Calculated properties

## Ga2PSb (space group No. 156), P3m1-type order, 50% pairs of dissimilar atoms
r2SCAN meta-GGA results
E − E(P3m1 order, 25% unlike pairs): 3.764 meV atom⁻¹